* SbTe (space group P-3m1), Ti-for-Sb substitution (site 3 of 3), 1 out of 18: rVV10 (remark: doubtful) total spin moment m_s of the cell 0.469 Bohr magnetons, maximum atom-resolved spin moment 0.120 Bohr magnetons
* Ba4SbBiO (space group I4mm), Te-for-Sb substitution, 1 out of 5: r2SCAN (remark: doubtful) total spin moment m_s of the cell 0.238 Bohr magnetons, maximum atom-resolved spin moment 0.008 Bohr magnetons
* Ba5CrN5 (space group C2/m), Cs-for-Ba substitution (site 2 of 4), 1 out of 20: r2SCAN total spin moment m_s of the cell 1 Bohr magnetons, maximum atom-resolved spin moment 0.038 Bohr magnetons
* VTiTaO6 (space group P42nm), neutral Ti-on-V antisite, 36-atom cell: PBEsol total spin moment m_s of the cell 7 Bohr magnetons, maximum atom-resolved spin moment 1.496 Bohr magnetons